{"formula": "ordered Hf0.5Zr0.5O2", "sg": "#7", "case": "defect pair of substitutional Y on the Zr site and substitutional Al on the Hf site (YZr–AlHf), atomically ordered alloy", "xc": "HSE06", "remark": "the host may rearrange around Al_Hf–Y_Zr(0)", "pairing energy for neutral defects (positive if bound) [eV]": 1.33}